DFT results

DFT-r2SCAN gives TiCuAl2 (P4/mmm) a formation energy per atom of -0.41 eV atom⁻¹.
r²SCAN+rVV10 predicts that CsW(O2)F5 (C2) has a formation energy per atom of -2.57 eV atom⁻¹.
r²SCAN+rVV10 gives Ba3LaZr2Ti2N8 (P4mm) a formation energy per atom of -1.59 eV atom⁻¹.
DFT-r2SCAN predicts that Li5Cu2Si2 (P-3m1) has a formation energy per atom of -0.28 eV atom⁻¹.
DFT-r2SCAN gives YCuSn (P63mc) a formation energy per atom of -0.67 eV atom⁻¹.
r²SCAN+rVV10 gives Al2Te5 (I4/m) a formation energy per atom of -0.38 eV atom⁻¹.
DFT-r2SCAN gives BaSnGe (P212121) a formation energy per atom of -0.62 eV atom⁻¹.
DFT-r2SCAN gives KNdF4 (P-6) a formation energy per atom of -4.01 eV atom⁻¹.
r²SCAN+rVV10 gives ordered K1.5Na1.5Bi (P-3m1) a formation energy per atom of -0.52 eV atom⁻¹.
r²SCAN+rVV10 gives K3BaPr4CuSeS8 (Pmm2) a formation energy per atom of -1.99 eV atom⁻¹.
DFT-r2SCAN gives Sc3BC3 (Cmcm) a formation energy per atom of -0.68 eV atom⁻¹.
r²SCAN+rVV10 gives Sb5Se5S2 (C2/m) a formation energy per atom of -0.20 eV atom⁻¹.
DFT-r2SCAN predicts that 21R hexagonal perovskite Ba7Ca2Mn5O20 has a formation energy per atom of -2.70 eV atom⁻¹.
DFT-r2SCAN predicts that NaCl-type ZrS has a formation energy per atom of -1.56 eV atom⁻¹.
DFT-r2SCAN predicts that Y2NBr2 (P-3m1) has a formation energy per atom of -1.97 eV atom⁻¹.
DFT-r2SCAN predicts that YInO2F2 (P21) has a formation energy per atom of -3.22 eV atom⁻¹.